DFT results

Crystal & Symmetry & Case & Theory & Remark & Result \\
\hline
ZrY$_{14}$La & P4/mmm & neutral Zr self-interstitial, 32 atoms per supercell, pure elements as reference & MACE-MPA-0 (machine-learned potential) & - & formation energy 2.23 eV \\
ordered In$_{0.2}$Al$_{0.8}$Sb & I-4m2 & neutral Sb vacancy (site 3 of 3), 30-atom simulation cell & HSE06 & doubtful: the run may have ended in a false, metastable or unconverged electronic or spin state & theoretical widest gap near the Fermi level 0.413 eV; theoretical gap between filled and empty levels 0.000 eV; net spin moment of the cell 0.000 μB; largest spin moment on one atom 0.000 μB \\
Ga$_{12}$FeMn & Amm2 & Zn atom occupying a Ga lattice site (next to 1 Fe and 10 Ga), substituted fraction x = 1/24 & PBEsol & doubtful: the cells may differ in a second way, such as a distortion that only some of them made, so their differences needn't come from the stated change & substitution energy -0.25 eV \\
stannite SnHgCu$_{2}$Se$_{4}$ & - & Ru atom occupying a Cu lattice site, substituted fraction x = 1/8 & PBEsol & - & theoretical gap between filled and empty levels 0.000 eV \\